Calculations on La4Cu5Sb8 (No. 99) with r2SCAN meta-GGA yield an imaginary dielectric function ε2 (interband only) at 0.5 eV of 21, an imaginary dielectric function ε2 (interband only) at 0.75 eV of 12, an imaginary dielectric function ε2 (interband only) at 1 eV of 11, an imaginary dielectric function ε2 (interband only) at 1.25 eV of 15, an imaginary dielectric function ε2 (interband only) at 1.5 eV of 16 and an imaginary dielectric function ε2 (interband only) at 2 eV of 19.
With r2SCAN meta-GGA, we obtain for YRhGa4Al (No. 123) an electric field gradient (EFG) Vzz at yttrium nuclei of -2.25 ×10²¹ V/m², an asymmetry parameter of the electric field gradient at Y of 0.00, an electric field gradient (EFG) Vzz at gallium nuclei of 12.6 ×10²¹ V/m², an asymmetry parameter of the electric field gradient at Ga of 0.36, a magnitude of e²qQ/h at the Ga site of 52.0 MHz and a highest-frequency Ga NQR line of 26.5 MHz.
With r2SCAN+rVV10, we obtain for Rb6OsP4 (No. 186) a convex hull distance ΔE_hull of 32 meV/atom, a cohesion energy of 2.92 eV/atom, a density of 3.64 g/cm3 and a formation enthalpy with spin-orbit coupling of -0.397 eV/atom.
Calculations on C6H8AgIN2 (P-1) with r2SCAN+rVV10 yield a number of 1s electrons per hydrogen atom in filled states of 0.6, a VBM-referenced center of mass of the occupied H 1s partial DOS of -6.34 eV, a number of 5p electrons per iodine atom in filled states of 5.5 and a VBM-referenced center of mass of the occupied I 5p partial DOS of -1.81 eV.
With r2SCAN meta-GGA, we obtain for Mg4RhPt3 (No. 123) a Bader partial charge averaged over Mg sites of 1.62 e, a Bader partial charge averaged over Rh sites of -1.57 e and a Bader partial charge averaged over Pt sites of -1.63 e.
With r2SCAN+rVV10, we obtain for Na4Ba3P4 (No. 71) an energy separation ΔE to the next valence band of 0.05 eV.
With HSE06 hybrid DFT, we obtain for Cs2RbMgI5 (No. 71) a calculated min. direct gap of 4.05 eV, a calculated band gap in the presence of spin-orbit coupling of 3.89 eV and a calculated SOC-corrected minimum direct gap of 3.89 eV.
Calculations on V2Ir9Pt (No. 123) with r2SCAN meta-GGA yield an average interband contribution to Im(ε) in the 800–2500 nm range of 83.
Calculations on Rb2CeSc2Se6 (C2/m) with r2SCAN+rVV10 yield an incompressibility of 34 GPa.
With r2SCAN meta-GGA, we obtain for CdSeO4 (No. 31) a hydrostatic pressure coefficient of the energy gap of 26.4 meV/GPa, a calculated bandgap volume deformation potential αV of -1.43 eV, a calculated direct band gap deformation potential ∂Eg,dir/∂ln V of -2.61 eV and a bulk modulus of 54.4 GPa.
Calculations on Mo2Cr3Fe (No. 166) with r2SCAN meta-GGA yield an incompressibility of 247 GPa.
With r2SCAN meta-GGA, we obtain for Cd4Be3Si3O12S (No. 218) a hydrostatic pressure coefficient of the energy gap of 40.9 meV/GPa, a calculated bandgap volume deformation potential αV of -5.05 eV, a calculated direct band gap deformation potential ∂Eg,dir/∂ln V of -5.27 eV and a bulk modulus of 123 GPa.
Calculations on Ca6AlSb2 (P-62m) with r2SCAN+rVV10 yield a cell volume per atom of 31.3 Å3/atom.
Calculations on Sr3LaAl3TaO12 (No. 38) with r2SCAN meta-GGA yield a number of 5d electrons per tantalum atom in filled states of 2.4, a barycentre of the filled part of the Ta 5d band referenced to the Fermi energy of -4.52 eV, a number of 2p electrons per oxygen atom in filled states of 5.1 and a barycentre of the filled part of the O 2p band referenced to the Fermi energy of -2.30 eV.
Calculations on Cs3Cr2Cl7 (No. 139) with r2SCAN+U+rVV10 yield a μ0M of 0.28 T and a spin polarisation at the Fermi level of 100 %.
Calculations on Ba2RuCuN (No. 123) with r2SCAN+rVV10 yield a shear modulus μ of 30.2 GPa, an E of 78.4 GPa, a Poisson's ratio σ of 0.30, a density of 6.20 g/cm3, a bulk modulus of 58.1 GPa and a universal anisotropy index A^U of 4.1.
Calculations on CaPtSi (No. 14) with r2SCAN meta-GGA yield a Ca 3d projected DOS at the Fermi level (states/eV per Ca atom) of 0.15, a Pt 5d projected DOS at the Fermi level (states/eV per Pt atom) of 0.11 and a Si 3p projected DOS at the Fermi level (states/eV per Si atom) of 0.20.
With r2SCAN meta-GGA, we obtain for ScPtSi (No. 62) a L* of 72, an a* (CIELAB colour) of 3, a CIELAB b* of 1 and a chroma C* of 3.
Calculations on Rb(H2SO4)(HSO4) (No. 14) with r2SCAN meta-GGA yield a number of 2p electrons per oxygen atom in filled states of 4.9 and a VBM-referenced center of mass of the occupied O 2p partial DOS of -2.85 eV.
With r2SCAN meta-GGA, we obtain for Co2PdGa3 (No. 123) a magnitude of e²qQ/h at the Pd site of 10.5 MHz and a highest-frequency Pd NQR line of 3.15 MHz.
Calculations on GdPd2O4 (No. 88) with r2SCAN meta-GGA yield a number of 5d electrons per gadolinium atom in filled states of 1.1, a barycentre of the filled part of the Gd 5d band referenced to the Fermi energy of -3.66 eV, a number of 4f electrons per gadolinium atom in filled states of 7.1, a barycentre of the filled part of the Gd 4f band referenced to the Fermi energy of -2.91 eV, a number of 4d electrons per palladium atom in filled states of 8.4 and a barycentre of the filled part of the Pd 4d band referenced to the Fermi energy of -2.81 eV.
Calculations on Ba3Cr2H12 (No. 164) with HSE06 hybrid DFT yield a calculated energy band gap of 4.39 eV.
Calculations on Cs2SrInSb2 (No. 72) with r2SCAN+rVV10 yield a VLT (10 nm film) of 48 %, a hyperbolic window width of 0.40 eV and an average interband contribution to Im(ε) in the 800–2500 nm range of 3.6.
With r2SCAN meta-GGA, we obtain for Sc4Ga2O (No. 139) a Bader partial charge averaged over Sc sites of 1.49 e, a Bader partial charge averaged over Ga sites of -2.22 e and a Bader partial charge averaged over O sites of -1.53 e.